Simulation summary

| Crystal | Symmetry | Theory | Lattice constant a [Å] | Lattice constant c [Å] | Density [g/cm³] | Mean distance to the nearest neighbour [Å] | Mean distance from Rh to its 12 nearest neighbours [Å] |
|---|---|---|---|---|---|---|---|
| tetragonal TiRh8 | I4/mmm | DFT-r2SCAN | 8.103 | 3.813 | 11.56 | 2.678 | 2.701 |